Calculated properties

Q: What does HSE06 give for a (100) slab of LaCa5N4 (space group C2/m) (22.7 Å film)?
A: The DOS near EF (about ±0.2 eV) is 0.198 states/eV per atom.

Task: estimate the HISS result for a (010) slab of AlSb (space group Cm) (6.4 Å film) (remark: doubtful).
Answer: DOS near EF (about ±0.2 eV) 0.163 states/eV per atom